## (101) surface of α-cristobalite SiO₂ with 4.9 Q³ silanols/nm², band of the Si-H stretch of SiH2 bonded to two O (2 modes per cell) at the reacting site after the step O-SiH2I* + H2O → O-SiH2(OH)* + HI (earlier: SiH2I2 binds at O-H and loses I as HI), computational cell 1.6 nm² in area
rev-vdW-DF2 results
remark: the product may have lower forms
mean bond distance of the stretching bonds: 1.485 Å

## Si(100)-(2×1) with the dangling bond of each dimer atom saturated by H, band of the antisymmetric B-Cl stretch of Cl bonded to B (one mode per cell) at the reacting site after the step Si-H* + BCl3 → Si-BCl2* + HCl, computational cell 1.2 nm² in area
r2SCAN+rVV10 results
remark: the product may have lower forms
mean bond distance of the stretching bonds: 1.750 Å
Cartesian force constant of the bonded pair projected onto the bond axis: 17.2 eV/Å²